Computed values

We ran DFT-HSE06 on a Ru-on-Mg substitution in MgZn3Se4 (P-43m) (ordered alloy, chemical potentials referenced to the elemental phases) (remark: a hybrid suits this metal reservoir poorly; not checked against measurements) and found that its formation energy for E_F in the middle of the band gap is 3.80 eV, its most stable charge state with the Fermi level at midgap is 0.00 e, its defect formation energy at the valence band maximum (q = +2) is 2.25 eV, its defect formation energy at the valence band maximum (q = +1) is 2.82 eV, its defect formation energy at the valence band maximum (q = 0) is 3.80 eV and its defect formation energy at the valence band maximum (q = -1) is 5.78 eV.